Calculated properties

compound; space group; system; method; remark; result
tetragonal Ba3VO5; #140; neutral Ba self-interstitial (Ba_i), 36-atom host supercell; r²SCAN+D3(BJ)-ATM; -; "total spin magnetic moment of the cell 6 μB; largest on-site spin moment 1.331 μB"
hexagonal ZrSe2; #187; nanosheet, 3-layer; r²SCAN+D3(BJ); -; cleavage energy 0.65 J/m²
Mn2Cl2BrI; Cm; neutral Br-on-I antisite, 24-atom cell, from the pure elements; vdW-DF-cx; doubtful: it includes the strain energy of another functional's geometry; defect formation energy -0.52 eV
Ru4CuAl5; -; (110) film, about 9 Å thick ({310} on the underlying cubic axes); PBEsol; -; WF 4.40 eV
Rb4AuBr3; Cmmm; neutral O interstitial, 32-atom cell; HSE06; -; largest host-atom relaxation distance 1.410 angstrom
Fe6SiGe2; P-62m; (10-10) surface, 22.3 Å film; PBEsol; -; γ_surf 2.08 J/m²
rhombohedral BeZn4S5; #160; (11-20)-oriented surface, slab thickness = 5.6 Å; GAM; -; E_vac − E_VBM 6.23 eV
orthorhombic MgHf5Ir6; #71; (001)-oriented surface, slab thickness = 13.0 Å; PBEsol; doubtful; DOS within ~0.2 eV of EF 0.689 states/eV per atom
orthorhombic Nb4W2SiGe3; #38; -; vdW-DF3-opt1; -; average volume per atom 15.8 Å³ per atom
tetragonal Hf4Ta4Te3Se; #107; -; r²SCAN-L; -; DOS within ~0.4 eV of EF 0.589 states/eV per atom
tetragonal Ca2PtAu; #123; -; MACE-MPA-0 (machine-learned potential); -; "C44 29.24 GPa; Voigt-Reuss-Hill Poisson ratio ν_VRH 0.309; longitudinal wave velocity of the polycrystalline aggregate 3.197 km/s; transverse elastic wave velocity in the polycrystal 1.680 km/s; Debye temperature from elastic constants 197.8 K"
cubic CaLaCo4; #216; neutral antisite Co on the Ca sublattice (Co_Ca), 24-atom host supercell; HSE12; doubtful: the run may have ended in a false, metastable or unconverged electronic or spin state; "DOS within ~0.4 eV of EF 0.388 states/eV per atom; spin polarisation in the vicinity of the Fermi level -26.08 %; total spin magnetic moment of the cell 23.72 μB; largest on-site spin moment 1.830 μB"